First-principles data

optB86b-vdW gives NbTaLi2S6 in R3 a calculated largest spacing between adjacent energy levels near the Fermi level of 0.995 eV and a calculated occupied-unoccupied gap of 0.995 eV.